Simulation summary

Formula	Space group	System	Functional	Remark	net spin moment [Bohr magnetons per atom]
NiSeO3(100) surface	Pnma	film thickness 8.8 Å	r2SCAN meta-GGA	not the ground state	0.40
GdRbSe2	R-3m	-	r2SCAN meta-GGA	-	1.75
MnNb2Si2(100) surface	P4/mbm	film thickness 6.3 Å	HISS	not the ground state	0.43
AgV2O6(110) surface	P-1	film thickness 9.9 Å	HISS	-	0.11
CsMnInCl6	P312	(11-20) surface, 13.1 Å film	vdW-DF2	-	0.56
CoNb8(100) surface	I4/mmm	film thickness 14.4 Å	HISS	-	0.17
Cu2Ag3Co(100) surface	C2/m	film thickness 16.4 Å	GGA-PBEsol	-	0.26
ordered FePd6Zn0.5Hg0.5	I4/mmm	-	GGA-PBEsol	-	0.52
ErV2Ga4	I4/mmm	(101) surface, 4.0 Å film	GGA-PBEsol	-	0.37
Ti2MoFe	P4/mmm	(110) surface, 6.4 Å film	optPBE-vdW	-	0.17
Mn5FeGeGa	Amm2	-	HSE06 hybrid DFT	-	2.97
ordered Ba1.5Sr0.5CuSi2O7	Cm	-	r²SCAN0	-	0.08
InAgTi(001) surface	C2/m	film thickness 9.6 Å	DFT-LDA	doubtful: a label or description may not fit the structure that was computed	0.28
Cu5NiPt2(11-20) surface	R3m	film thickness 5.3 Å	GGA-PBEsol	-	0.09
B2 MnNi	Pm-3m	-	r2SCAN meta-GGA	-	2.39
FeMnTi2(110) surface	P4/mmm	film thickness 4.1 Å	r2SCAN meta-GGA	doubtful	0.61